Compound & Case & Method & Remark & Effective number of nearest neighbors of Se & Average bond length of Se [angstrom] \\
\hline
Hf₀.₅Zr₀.₅O₂ in the tetragonal P42/nmc structure with Se substituted on 1.56% of the anion sites & relaxed lattice parameters and positions (zero stress), one Hf₁₆Zr₁₆O₆₃Se SQS, no configurational averaging & r2SCAN+rVV10 & the tetragonal cell is distorted, and is tetragonal only on average & 3.9 & 2.572 \\